First-principles data

Formula; System; Method; Remark; Energy to release F to an interstitial site 5.4 Å into amorphous InGa3Zn2O8, Fermi level at the VBM of amorphous InGa3Zn2O8 [eV]; Binding energy relative to interstitial F 5.4 Å into amorphous InGa3Zn2O8, bound positive, midgap Fermi level of amorphous InGa3Zn2O8 [eV]
V_O with added F near the a-HfO2/a-InGa3Zn2O8 interface; distance from interface 1 into the amorphous InGa3Zn2O8: 2.5 Å; HSE06; "one site in one model; includes a wider rearrangement of the stack; a lower structure may be missing; not checked against measurements"; 1.70; 1.70